Simulation summary

* orthorhombic Ca2ZnGa in Amm2: r²SCAN energy of formation -0.39 eV per atom
* tetragonal Ba5Si3F in I4/mcm: r²SCAN states at the Fermi level per eV per atom of its element (Ba 5d) 0.37, states at the Fermi level per eV per atom of its element (Si 3p) 1.09, states at the Fermi level per eV per atom of its element (F 2p) 0.016
* trigonal HgInSeBr in P3m1: r²SCAN r2SCAN gap without the coupling 1.38 eV
* La3Ru4P4 in Immm: r²SCAN energy of formation -1.10 eV per atom
* monoclinic Y2RhGeSi in C2/m: r²SCAN volume 20.0 Å³ per atom
* monoclinic K2NbI4Br2 in C2/m: r2SCAN+rVV10 electron density of states mass 2.8 m_e, effective density of conduction states at 300 K 1.2e+20 per cm³, distance to the next conduction band of its spin 0.08 eV, hole mass 6.9 m_e, hole density of states mass 9.3 m_e, effective density of valence states at 300 K 7.1e+20 per cm³
* orthorhombic CsPbPSe4 in Pnma: r2SCAN+rVV10 (remark: elastically unstable) elastic constant (C44) -2.3 GPa, elastic constant (C55) 4.5 GPa, elastic constant (C66) 9.2 GPa
* CuBr2 in C2/m: HSE computed band gap 1.57 eV
* orthorhombic niobium monosulfide in Pnma: r²SCAN interband ε2 (0.5 eV) 35, interband ε2 (0.75 eV) 41, interband ε2 (1 eV) 30, interband ε2 (1.25 eV) 20, interband ε2 (1.5 eV) 18, interband ε2 (2 eV) 21
* hexagonal La3NiGa3Ge2 in P-62m: r²SCAN mean interband ε2 from 800 to 2500 nm 25
* ZrNbNi2Ge4 in P4mm: r²SCAN quadrupole coupling size (Nb) 35.6 MHz, highest NQR line (Nb) 5.94 MHz, field gradient Vzz (Ni) 0.82 ×10²¹ V/m², field gradient's asymmetry (Ni) 0.97, quadrupole coupling size (Ni) 3.20 MHz, highest NQR line (Ni) 1.83 MHz
* monoclinic Au5In4 in C2/m: r²SCAN mean Bader basin volume (Au) 22.5 Å³, mean Bader basin volume (In) 18.1 Å³